Simulation summary

glassy InGaZnO4, O atom (bonded to 2 In, 1 Ga and 1 Zn; to 2 In and 1 Zn without the defect; 2.59 Å from the defect) at interstitial H (charge -1; as H on metal; nearest metals In at 1.8 Å, In at 1.9 Å, Ga at 3.1 Å, Ga at 3.2 Å and Zn at 3.4 Å) by DFT (r2SCAN) (remark: not checked against measurements; a learned potential made the glass; usually not the lowest form at this charge; includes a lasting rearrangement of the glass; without the cell's charged background, about 0.2 eV higher per unit of positive charge; with the core hole its sign may differ) → initial-state O 1s binding-energy shift (relative to its element's mean in the defect-free film) -0.72 eV, initial-state O 1s binding-energy shift (relative to the same atom without the defect) -0.20 eV